Calculated properties

formula & case & theory & remark & Si 2p core-level shift (CLS) referenced to the same atom in the defect-free cell [eV] \\
\hline
(001) silicon with a nitrided SiO2 dielectric & Si atom (bonded to 1 F at 1.66 Å, 1 N at 1.73 Å and 2 Si at 2.33 to 2.37 Å; bonded to the added F; 1.3 Å into the Si from the interface) at a regular Si-Si bond with added 2 F (charge 0; 1.3 Å into the Si from the interface) in a stack & HSE06 ΔSCF & atoms' shifts narrowly missed their lab check; one small model of the interface; the frozen core made Si's shifts 12% too large in test molecules & 1.07 \\